Calculated properties

SrCaLaBiO6 [Pc] (at 300 K) was studied in DFT-r2SCAN, where its median free path (heat carriers) equals 41 nm, its median speed (heat carriers) equals 2.8 km/s and its median lifetime (heat carriers) equals 12 ps.